Task: estimate the r²SCAN+U+rVV10 result for CoSeO4·5H2O [P-1].
Answer: total magnetic moment per atom 0.14 μ_B/atom

Q: What does r2SCAN meta-GGA give for Sc3HfAl8 [R3m]?
A: The formation energy from the elements is -0.52 eV atom⁻¹.

Task: estimate the r²SCAN+rVV10 result for C26H40O2 [P-1].
Answer: V/N 7.8 Å3/atom

Q: What does r2SCAN meta-GGA give for CaAu9Bi2 [R-3m]?
A: The imaginary part of the interband dielectric function at 3 eV is 15 and the imaginary part of the interband dielectric function at 5 eV is 5.4.

Q: What does r²SCAN+rVV10 give for Cl4CuPu [C2/c]?
A: The energy above the convex hull is 117 meV per atom, the atomisation energy per atom is 3.95 eV atom⁻¹, the density ρ is 4.61 g/cc and the energy of formation including the spin-orbit interaction is -1.749 eV atom⁻¹.

Q: What does r2SCAN meta-GGA give for Ba2CuAg [Amm2]?
A: The average QTAIM charge of Ba is 1.05 e, the average QTAIM charge of Cu is -0.98 e and the average QTAIM charge of Ag is -1.13 e.

Q: What does r2SCAN meta-GGA give for La2CuAg3 [Fmmm]?
A: The ρλ along the worst axis is 20.7 ×10⁻¹⁶ Ω m².

Task: estimate the r2SCAN meta-GGA result for Ag2AlAuF6 [C2/m].
Answer: electron effective mass m* 1.10 m_e

Q: What does r²SCAN with spin–orbit coupling give for As4FO6Rb [P6/mmm]?
A: The hole-band spin splitting is 0.00 meV, the spin-splitting parameter α of the valence band is 0.00 eV Å, the spin-splitting energy ΔE (CB) is 0.00 meV and the spin-splitting strength α in the conduction band is 0.00 eV Å.

Q: What does r²SCAN+rVV10 give for C5H6N10O [P-1]?
A: The average atomic basin volume of carbon from Bader analysis is 5.8 Å³, the average atomic basin volume of hydrogen from Bader analysis is 3.2 Å³, the average atomic basin volume of oxygen from Bader analysis is 12.1 Å³ and the average atomic basin volume of nitrogen from Bader analysis is 13.7 Å³.

Q: What does r2SCAN meta-GGA give for AgNb3 [Cmmm]?
A: The elastic tensor component C44 is 36.5 GPa, the elastic tensor component C55 is 72.7 GPa and the elastic tensor component C66 is 37.7 GPa.

Q: What does r2SCAN meta-GGA give for CuHo3S7Sn [P6_3]?
A: The conduction-band density-of-states effective mass is 1.3 m_e, the effective density of states for electrons at room temperature is 3.8e+19 cm⁻³, the gap to the next-higher conduction band is 0.34 eV, the hole effective mass is 1.3 m_e, the m*_DOS,h is 1.9 m_e and the valence band effective density of states Nv at room temperature is 6.6e+19 cm⁻³.